DFT results

Task: estimate the r2SCAN result for Ta4V12Cr3MnB16 in I4/m.
Answer: theoretical density 7.96 g/cm^3, energy above the convex hull of competing phases 101 meV per atom, cohesive energy of the solid 6.29 eV per atom and density of states at the Fermi energy 0.39 per eV per atom

Q: What does HSEsol give for Na4Li5Cu5SiTe9 in C2221?
A: The theoretical density is 4.91 g/cm^3 and the energy above the convex hull of competing phases is 51 meV per atom.